Calculated properties

Formula	Space group	lab value	Functional	Remark	E_form [eV/atom]
PtSrZn	P6_3/mmc	-	SCAN	-	-0.84
HfO4Zn2	C2/m	-	SCAN+rVV10	doubtful: it includes the strain energy of another functional's geometry	-2.58
Al2Cu	P2/m	Al2Cu (θ, I4/mcm): formation enthalpy -40.2 kJ/mol	HSE06	doubtful: it includes the strain energy of another functional's geometry	-0.08
Ag7TaO6	R3	-	optB88-vdW	-	-0.87
CsP2RbSr2	P4mm	-	PET-MAD-S 1.6 (machine-learned potential)	-	-0.91
Mg3HgS3Te	Pmm2	-	PET-MAD-S 1.6 (machine-learned potential)	-	-1.20
Cd2ZnSTe2	Cm	-	PBEsol	-	-0.47
Ge2SeSn2Te3	R3m	-	rVV10	-	-0.25
Al3Ti2	C2/m	-	r2SCAN+SOC	-	-0.35
Cu2NbZr	P4mm	-	PBEsol	-	0.02
Cu3N6TiZr2	C2/m	-	MACE-MPA-0 (machine-learned potential)	-	-0.59
Al2Ga2P3Sb	P3m1	-	mBEEF	doubtful: it includes the strain energy of another functional's geometry	-0.47
Al2Pt5Zn	Cmmm	-	rSCAN	doubtful: it includes the strain energy of another functional's geometry	-0.84
AgSc3Si2Zn3	P-62m	-	r2SCAN+SOC	-	-0.61
ordered AlAs0.6Sb0.4	Imm2	-	r2SCAN	-	-0.45
AgLiMgTe2	I-4m2	-	HSE06	doubtful: it includes the strain energy of another functional's geometry	-0.64
Al4Co4GeSi	C2/m	-	LDA	doubtful: it includes the strain energy of another functional's geometry	-0.58
MoO6Y3	R-3	-	GAM	-	-2.65
LaCuAuAg	R3m	-	HSE06	-	-0.38
HfPtZn	Cmcm	-	SevenNet-l3i5 (machine-learned potential)	-	-0.86
AuCu4In	F-43m	-	PBEsol	-	-0.03
BaSr3H4N4	Imm2	-	r2SCAN+D4	-	-0.82
CuSbSr	P-6m2	-	PBEsol	-	-0.68
C6MoNb2TaTi2	C2	-	HSE06	-	-0.72